Calculated properties

When the reaction Ge2H6(g) + H* → GeH3* + GeH4(g) (exchange with a surface group; the molecule's Ge atom gives one of its own H atoms to the leaving group, and takes the surface's) at a surface Si atom on Si(001) surface with a 2×1 surface unit cell and H termination (2.36 nm² cell) is calculated with ωB97M-V//r²SCAN+rVV10 with a CCSD(T) cluster correction (remark: not checked against measurements; a lower path may exist), the energy barrier measured from the adsorbed state is 1.96 eV, the E$_{TS}$ relative to separated reactants is 1.49 eV, the backward barrier from the adsorbed products is 1.88 eV and the overall energy barrier including desorption (largest rise from any state to a later one) is 1.96 eV.
We ran ωB97M-V//r²SCAN+rVV10 on the reaction O-H* + SiHCl3 → O-SiHCl2* + HCl on amorphous SiO$_{2}$ dried to 1.4 free OH per nm², with strained Si atoms exposed (1.45 nm² cell) (remark: r2SCAN+rVV10 missed its lab check on barriers; a higher saddle may lie on the way; one patch of a glass that a learned potential made; the slab has a lower form) and found that its reaction barrier from the adsorbed state is 0.96 eV and its E$_{TS}$ relative to the separated reactants is 0.33 eV.